Calculated properties

Crystal; Case; Functional; Remark; Result
a parallel bilayer of PtSe2 on HfSe2 in AbC BcA stacking; sites lettered from the bottom, anions in capitals, strained to a common lattice; optB86b-vdW; not checked against measurements; "absolute VBM position (referenced to the vacuum above) -5.627 eV; CB edge position vs. top vacuum level -5.173 eV"
reaction AlCpI2* → AlCpI* + I* on Al/Ir-terminated IrAl(110); -; harmonic transition-state theory on rev-vdW-DF2; "this method missed its lab check on barriers; no saddle was found on the path"; "log10(kf/s⁻¹) at 200 °C 10.6; log10(kf/s⁻¹) at 300 °C 11.2; log10(kf/s⁻¹) at 400 °C 11.6; log10 of the reverse rate coefficient in s⁻¹ per surface site at 300 °C, for unit coverages of the reacting species 7.3; log10 γ at 300 °C, γ = reaction probability per gas-surface collision 0.0"
an extra Ru atom in amorphous Ta50N32O18; relaxed from the largest voids, mean over sites; PBEsol on r2SCAN geometries; "the same calculation in r2SCAN missed its lab check; a learned potential made the glass; other atoms move most in some hops; the glass settled further at some sites; single hops understate the barrier to diffusion"; "lowest barrier for a single hop 1.56 eV; solution energy at the saddle point of the lowest-barrier hop, relative to bulk Ru 2.14 eV"
dissociative attachment process e + MnOF → O + MnF⁻ in the gas phase; -; B2GP-PLYP-D3(BJ)//ωB97X-D3(BJ); not checked against measurements; thermochemical onset at 0 K 2.62 eV